Task: estimate the r2SCAN on r2SCAN+rVV10 geometries result for a surface Ru atom (bonded to 9 Ru, and to 2 C of the adsorbate; 1.1 Å below the adsorbate-free surface's top heavy atom) beside intact adsorbed thiophene on Ru(0001), with a quarter layer of O in hcp hollows (2×2) (coverage 0.99 per nm²) (remark: partly dissociated, with a bond stretched by over 18%; a bond of the surface opens).
Answer: ground-state Bader charge of Ru 0.10 e and net Bader charge of the core-ionized ruthenium atom, core-hole charge included -0.21 e